| Compound | Space group | Case | Method | Remark | Total mass-weighted distortion ΔQ (0/-1) [amu^½ Å] | Peak atomic displacement for the 0/-1 charge-state pair [Å] |
|---|---|---|---|---|---|---|
| silicon | - | rhenium substitutional (ReSi), net magnetization 1 μB (q = 0), 0 μB (q = -1) | hybrid DFT (HSE06) | - | 0.59 | 0.04 |
| beta-silicon nitride | P6₃/m | titanium interstitial defect (Tiᵢ), μ_tot(q = 0) = 2 μB, μ_tot(q = -1) = 1 μB, q = -1 in a metastable atomic configuration | DD-r2SCAN | one charge is never the lowest (negative U) | 1.56 | 0.09 |